First-principles data

GGA-PBE gives PdPBr in P212121 (-0.5% biaxial strain in the (100) plane) an energy relative to the unstrained cell of 0.272 meV/atom and a mean in-plane stress, positive in tension of -0.378 GPa.
PET-OMAD-S (machine-learned potential) predicts that a sheet of Sb2S3 (+2.25% biaxial strain in its plane) has an energy relative to the unstrained cell of 4.366 meV/atom and a mean in-plane stress, positive in tension of 0.721 N/m.
PET-OMat-S+D3(BJ) (machine-learned potential) gives LiSrTiH6 in F-43m (-1% uniaxial strain along [111]) an energy relative to the unstrained cell of 0.229 meV/atom and a uniaxial stress, positive in tension of -0.591 GPa.
rev-vdW-DF2 predicts that AlGa2N3 in Imm2 (+1.5% biaxial strain in the (001) plane, other dimensions held) has an energy relative to the unstrained cell of 5.919 meV/atom and a mean in-plane stress, positive in tension of 5.818 GPa.